{"formula": "HfMn2As2", "sg": "I4/mmm, no. 139", "case": "constrained to the HfMn2P2 lattice", "xc": "PBEsol", "elastic stiffness constant C33 [GPa]": 472.5, "elastic stiffness constant C44 [GPa]": 89.35, "VRH Poisson's ratio": 0.380, "polycrystalline P-wave velocity [km s⁻¹]": 6.165, "transverse elastic wave velocity in the polycrystal [km s⁻¹]": 2.714, "Debye temperature ΘD from the average sound velocity [K]": 390.5}
{"formula": "Ti2NbMo3", "sg": "R-3m, no. 166", "xc": "HSE06", "elastic stiffness constant C33 [GPa]": 309.8, "elastic stiffness constant C44 [GPa]": 60.07, "VRH Poisson's ratio": 0.343, "polycrystalline P-wave velocity [km s⁻¹]": 6.155, "transverse elastic wave velocity in the polycrystal [km s⁻¹]": 3.010, "Debye temperature ΘD from the average sound velocity [K]": 391.8}
{"formula": "BaCdBiCl", "sg": "P4/nmm, no. 129", "xc": "PBEsol", "elastic stiffness constant C33 [GPa]": 37.30, "elastic stiffness constant C44 [GPa]": 9.16, "VRH Poisson's ratio": 0.325, "polycrystalline P-wave velocity [km s⁻¹]": 2.700, "transverse elastic wave velocity in the polycrystal [km s⁻¹]": 1.376, "Debye temperature ΘD from the average sound velocity [K]": 147.9}
{"formula": "Li7Ag2", "sg": "P-31m", "xc": "LDA", "elastic stiffness constant C33 [GPa]": 59.78, "elastic stiffness constant C44 [GPa]": 10.40, "VRH Poisson's ratio": 0.346, "polycrystalline P-wave velocity [km s⁻¹]": 4.039, "transverse elastic wave velocity in the polycrystal [km s⁻¹]": 1.960, "Debye temperature ΘD from the average sound velocity [K]": 260.9}